DD-PBE0 on HSE06 geometries gives W on Hf's site in monoclinic HfO2 (P21/c) (charge 0, spin 1, about C1 symmetry, nucleus: W with 7 O at 2.02 to 2.19 Å, part of the defect and with the most spin) (remark: transition-metal guests' couplings missed their lab check; much of the isotropic part may be the PAW potential's error; the PAW potential made test molecules' isotropic parts too large; the orbital term is left out, and may be large; the isotropic part lacks core polarization) an A_iso(¹⁸³W) of -197 MHz.